PET-OMat-S (machine-learned potential) gives ZrNbN2 in Pmma a Voigt–Reuss–Hill shear modulus of 136.6 GPa, a Young's modulus (Voigt–Reuss–Hill average) of 349.9 GPa, a ν_VRH of 0.280, an aggregate compressional wave velocity VP of 7.647 km s⁻¹, a transverse sound velocity vt of the polycrystalline aggregate of 4.226 km s⁻¹ and a θD from the mean sound velocity of 620.9 K.
PBEsol predicts that AgInSnTeSe3 in P1 has a Voigt–Reuss–Hill shear modulus of 14.61 GPa, a Young's modulus (Voigt–Reuss–Hill average) of 37.54 GPa, a highest zone-center phonon frequency of the computed cell of 221.5 cm^-1, a ΔE_mix vs. I-4 AgInSnTe4 and I-4 AgInSnSe4 of 3.799 meV/atom, a ν_VRH of 0.284 and an aggregate compressional wave velocity VP of 2.888 km s⁻¹.
r2SCAN gives Cd2Mg3ZnO6 in P1 a Voigt–Reuss–Hill shear modulus of 36.19 GPa, a Young's modulus (Voigt–Reuss–Hill average) of 98.78 GPa, a ν_VRH of 0.365, an aggregate compressional wave velocity VP of 5.923 km s⁻¹ and a transverse sound velocity vt of the polycrystalline aggregate of 2.734 km s⁻¹.
LDA gives Ge6S5Se in C2/m a Voigt–Reuss–Hill shear modulus of 56.03 GPa, a Young's modulus (Voigt–Reuss–Hill average) of 134.3 GPa, a ν_VRH of 0.199, an aggregate compressional wave velocity VP of 5.497 km s⁻¹, a transverse sound velocity vt of the polycrystalline aggregate of 3.370 km s⁻¹ and a θD from the mean sound velocity of 415.5 K.